Simulation summary

When Cd interstitial migration in CTi (space group No. 225) is calculated with DFT (r2SCAN) (remark: not checked against measurements), the migration barrier in all three dimensions is 4.25 eV, the highest saddle-point energy along the Cd diffusion path relative to bulk Cd is 12.82 eV, the true interstitial energy above the ground-state configuration on a host lattice site is 3.30 eV and the migration barrier for purely interstitial diffusion, without occupying a host lattice site is 1.14 eV.
When a surface Si atom (bonded to 3 C, and to O of the adsorbate; level with the adsorbate-free surface's top heavy atom) beside intact adsorbed acetic acid on bare 4H-SiC(11-20) (coverage 0.93 per nm²) is calculated with PBEsol ΔSCF on r2SCAN+rVV10 geometries (remark: at best metastable, as a reacted form is lower), the Si 2p3/2 binding energy (referenced to the vacuum level of the adsorbate-free surface, calibrated to one measured line) is 105.54 eV and the ΔBE(Si 2p3/2) vs. the substrate peak is -0.02 eV.
When an In atom (bonded to 6 O; to 5 O without the defect; 3.92 Å from the defect) at interstitial H (charge -1; as H on metal; nearest metals Zn at 1.6 Å, Zn at 1.7 Å, Zn at 2.4 Å, Zn at 2.5 Å and In at 3.1 Å) in amorphous InZnO_x (In/Zn = 1/5) is calculated with DFT (r2SCAN) (remark: not checked against measurements; a learned potential made the glass; usually not the lowest form at this charge; without the cell's charged background, about 0.2 eV higher per unit of positive charge; with the core hole its sign may differ), the initial-state indium 1s core-electron binding energy minus its mean value in the film without defects is 0.12 eV and the change in the atom's initial-state In 1s binding energy on introducing the defect is -0.01 eV.
When the dissociation of adsorbed SiClN(CH3)2 into adsorbed N(CH3)2 and SiCl on the Si-terminated Mo5Si3(110) surface is calculated with rev-vdW-DF2, the dTS(N-Si), breaking bond is 2.52 Å, the magnitude of the TS imaginary frequency with the slab atoms held fixed is 135 cm-1, the Bader charge on the adsorbate in the transition state (net) is -0.57 e and the zero-point vibrational energy correction to the forward reaction barrier is -0.01 eV.